PtNa2S2 (010) (Immm), 6.6 Å thin film by DFT (LDA) → electron affinity 3.54 eV
ordered BaSe0.5Te0.5 (11-20) (R-3m), 9.5 Å thin film by DFT-r2SCAN → electron affinity 2.04 eV
VAg2KO4 (100) (I-42m), 11.6 Å thin film by DFT-r2SCAN → electron affinity 4.06 eV
ThBaSb2 (11-20) (R-3m), 11.5 Å thin film by DFT-r2SCAN → electron affinity 3.29 eV
TaCa3N3 (001) (Cmcm), 7.6 Å thin film by DFT-r2SCAN → electron affinity 2.94 eV
Pt3HfSe8, 2D slab by HISS → electron affinity 4.43 eV
AlAuS2 (101) (P42/m), 4.2 Å thin film by WC → electron affinity 3.67 eV
GaCsCl3 (010) (P-1), 13.3 Å thin film by HISS+SOC → electron affinity 1.36 eV
Ag3Ni2PtO6 (010) (C2/m), 9.0 Å thin film by DFT-HSE06 (remark: doubtful) → electron affinity 5.59 eV
ordered Cd0.75Hg0.25S0.5Te0.5 (11-20) (P3m1), 4.4 Å thin film by BEEF-vdW → electron affinity 3.83 eV
Cs3Cl2Br (11-20) (P-3m1), 12.4 Å thin film by SCAN → electron affinity 1.02 eV
Tl2HgBr4 (C2/m), (001) surface, 14.8 Å film by BEEF-vdW → electron affinity 3.78 eV